{"formula": "InSb3SSe5", "sg": "Cm", "xc": "rVV10", "maximum phonon frequency at Γ (simulation cell) [cm^-1]": 200.9}
{"formula": "AgCrO₂", "sg": "#63", "xc": "r2SCAN", "maximum phonon frequency at Γ (simulation cell) [cm^-1]": 669.3, "maximum local spin moment [μB]": 2.545}
{"formula": "scheelite SrWO4", "sg": "I41/a", "xc": "CHGNet 0.3.0 (machine-learned potential)", "maximum phonon frequency at Γ (simulation cell) [cm^-1]": 841.7}
{"formula": "Ag₄Br₃I", "sg": "#221", "xc": "PBE0", "maximum phonon frequency at Γ (simulation cell) [cm^-1]": 115.1}